First-principles data

Crystal & Space group & Case & Functional & Remark & Formation enthalpy [eV/atom] \\
\hline
trigonal SrMg$_{2}$Te$_{3}$ & P-3m1 & - & HSE & - & -1.25 \\
monoclinic CsScSe$_{2}$ & C2/c & - & SOGGA & - & -1.42 \\
triclinic Mg$_{3}$HgZn$_{2}$S$_{6}$ & P1 & ordered P1 structure with 47% unlike-atom pairs & WC & doubtful: it includes the strain energy of another functional's geometry & -1.13 \\
monoclinic Ti$_{2}$WRu$_{4}$Co & C2/m & - & PET-OMat-S (machine-learned potential) & - & -0.12 \\
rhombohedral PbCd$_{3}$SeTe$_{3}$ & R3m & - & r²SCAN & - & -0.53 \\
monoclinic Ba$_{2}$Zn$_{2}$In & C2/c & - & GGA-PBEsol & - & -0.27 \\
AlRu7 & P2/m & - & SevenNet-0 (machine-learned potential) & - & -0.03 \\
orthorhombic Y$_{3}$Pd$_{3}$Al$_{2}$Cd & Amm2 & - & r²SCAN & - & -0.87 \\
rhombohedral Fe$_{3}$NiSi$_{4}$ & R3 & - & GAM & - & -0.88 \\
cubic CaCrF$_{6}$ & Fm-3m & - & r²SCAN & - & -3.26 \\
rhombohedral Sc$_{2}$CoCrO$_{6}$ & R-3 & - & GGA-PBEsol & - & -2.49 \\
Al2B4N3As3 & Amm2 & - & HSE06+D3(BJ) & doubtful: it includes the strain energy of another functional's geometry & -0.12 \\
trigonal Ba$_{3}$Nb$_{2}$ZrO$_{9}$ & P-3m1 & - & MS-B86bl & doubtful: it includes the strain energy of another functional's geometry & -2.90 \\
monoclinic SnZrSe$_{2}$Te$_{2}$ & Cm & - & HSE06+D3(BJ) & doubtful: it includes the strain energy of another functional's geometry & -0.73 \\
Y3TaSe7 & Cmcm & - & r2SCAN-L & doubtful: it includes the strain energy of another functional's geometry & -1.54 \\
orthorhombic Ti$_{4}$MoGeSi$_{2}$ & Imm2 & - & GGA-PBEsol & - & -0.50 \\